Task: estimate the r2SCAN+rVV10 result for the reaction HF(g) → HF(surface, split or whole) on initially bare tetragonal SrTiO3(001), SrO-ended, after adsorbing 9.9 HF per nm² (1.21 nm² cell) (remark: not checked against measurements; a rebuilt layer, which a real surface needn't reach).
Answer: average reaction energy from zero to this coverage -1.79 eV and mean energy change of the reaction on going from 7.4 nm⁻² to this coverage -1.49 eV